Computed values

Ti₃TaNb₂C₆ (titanium tantalum niobium carbide) (space group P6̄m2); DFT (LDA); cell volume per atom: 11.2 Å^3/atom
metallic silver (Ag) (space group C2/m), under biaxial strain of -1.2% in the (001) plane; SCC-DFTB (tight binding); near-Fermi-level density of states (DOS, window half-width ≈ 0.2 eV): 0.336 states/eV per atom; average electron speed at the Fermi level: 11.70 10⁵ m/s; total energy per atom referenced to zero strain: 0.855 meV/atom; mean biaxial stress (tension positive): -0.584 GPa